Calculated properties

Compound; Symmetry; Case; Theory; Remark; Ω_rel at q = 0 [Å^3]; Formation energy sensitivity to equibiaxial tensile strain in the (001) plane for the defect with charge 0, ∂E_form/∂ε [meV/%]; dE_f/dε (uniaxial stress ∥ [100], tensile ε > 0, q = 0) [meV/%]
InGaZnO4; P2/m; Sn on Ga's site next to interstitial F, with its cations ordered, in its lowest form at each charge; DD-r2SCAN; not checked against measurements; 13.6; -205; -59